First-principles data

Compound & Symmetry & Case & Theory & Remark & Result \\
\hline
beta-Ga2O3 & - & O(i), N↑ − N↓ equivalent to 1 μB at q = +1 and 0 μB at q = 0 & DD-r²SCAN & such values missed their lab check & emission width at 0 K (electron capture at charge +1) 0.62 eV \\
monoclinic HfO2 & - & V(O)-S(O) associate, first O site 3-coordinate by Hf, mean 2.08 Å, second O site 3-coordinate by Hf, mean 2.08 Å, spin-only moments 1 μB (charge +3) and 0 μB (charge +2), charge +3 in a higher-lying local minimum & HISS & it has rearranged away from the named sites; one charge is never the lowest (negative U); such values missed their lab check & emission width at 0 K (electron capture at charge +3) 0.55 eV \\
diamond cubic Si & Fd-3m, cubic & Si(i)-Sb(Si) associate, N↑ − N↓ equivalent to 1 μB at q = +2 and 0 μB at q = +1 & HISS & it has rearranged away from the named sites; the pair isn't bound at some charges; such values missed their lab check & emission width at 0 K (electron capture at charge +2) 0.13 eV; emission width at 0 K (hole capture at charge +1) 0.16 eV \\
wurtzite GaN & P63mc, hexagonal & V(N)-Fe(Ga) associate, N↑ − N↓ equivalent to 5 μB at q = +1 and 4 μB at q = 0 & DD-r²SCAN & such values missed their lab check & emission width at 0 K (electron capture at charge +1) 0.37 eV; emission width at 0 K (hole capture at charge 0) 0.38 eV \\
m-ZrO2 & - & vanadium-for-Zr substitution, N↑ − N↓ equivalent to 2 μB at q = -1 and 3 μB at q = -2 & HSE06 & the host also self-traps holes; such values missed their lab check & emission width at 0 K (hole capture at charge -2) 0.53 eV \\
zinc-blende GaP & F-43m & interstitial H, net spin 1 μB at charge 0 and 0 μB at charge -1, in a metastable form at charge -1 & DD-r²SCAN & one charge is never the lowest (negative U); such values missed their lab check & emission width at 0 K (electron capture at charge 0) 0.17 eV; emission width at 0 K (hole capture at charge -1) 0.18 eV \\
cubic In2O3 & - & H(i)-N(O) associate, total magnetic moment 1 μB for q = +1 and 0 μB for q = 0, metastable configuration at q = +1 & HISS & one charge is never the lowest (negative U); such values missed their lab check & emission width at 0 K (electron capture at charge +1) 0.52 eV \\
wurtzite AlN & P63mc & Pd on Al's site, net spin 1 μB at charge +2 and 2 μB at charge +1 & r2SCAN & one charge would lose its carrier to a band; such values missed their lab check & emission width at 0 K (electron capture at charge +2) 0.47 eV \\
sapphire (Al2O3) & - & Te(O), total magnetic moment 1 μB for q = +3 and 0 μB for q = +2, metastable configuration at q = +2 & HSE06 & one charge is never the lowest (negative U); such values missed their lab check & emission width at 0 K (electron capture at charge +3) 0.66 eV; emission width at 0 K (hole capture at charge +2) 0.64 eV \\
4H-SiC & - & V(C)-P(C) associate, hk configuration on the C sublattice, M = 1 μB (q = +2) and 0 μB (q = +1), metastable geometry in the +2 charge state & HSE06 & such values missed their lab check & emission width at 0 K (electron capture at charge +2) 0.39 eV \\
β-Si3N4 & - & Ti(Si)-C(Si) associate, total magnetic moment 1 μB for q = -1 and 0 μB for q = -2, metastable configuration at q = -1 & r2SCAN & the spin is unsure; such values missed their lab check & emission width at 0 K (electron capture at charge -1) 0.57 eV; emission width at 0 K (hole capture at charge -2) 0.67 eV \\
diamond (C) & - & V(C)-O(C) associate, N↑ − N↓ equivalent to 3 μB at q = -1 and 2 μB at q = -2 & HSE06 & the spin is unsure; a lower electronic state was found; such values missed their lab check & emission width at 0 K (hole capture at charge -2) 0.31 eV \\